r2SCAN+rVV10 predicts that C24H32FeN2O10 (space group P-1, #2) has a hole effective mass m_h* at 3° from [100] of 7.9 m₀. r2SCAN meta-GGA predicts that CuF7IrNa2 (space group Imma, #74) has a convex hull distance ΔE_hull of 29 meV/atom, an atomization energy per atom of 3.95 eV/atom, a crystallographic density D_x of 5.19 g/cm^3 and a heat of formation with spin-orbit effects included of -2.202 eV/atom. r2SCAN meta-GGA predicts that Ag3AsCa2O6 (space group C2/m, #12) has a Bader volume averaged over Ag sites of 21.7 Å3, a Bader volume averaged over Ca sites of 11.7 Å3, a Bader volume averaged over As sites of 6.2 Å3 and a Bader volume averaged over O sites of 13.1 Å3. r2SCAN meta-GGA predicts that CrMoVW (space group F-43m, #216) has a relative change in magnetic moment per unit volumetric strain, (dM/M)/(dV/V) of 11.6 and a B of 186 GPa.